Simulation summary

When MnCrVO$_{4}$ [Imma, orthorhombic] is calculated with r2SCAN+U, the E$_{VBM}$ − E$_{VBM}$(opposite spin) is 0.68 eV and the spin splitting between the conduction band edges is 0.82 eV.